The (22-1) surface of KYW2O8 [C2/c] (ending in O over KWO) was studied in r2SCAN, where its surface energy equals 0.72 J m⁻².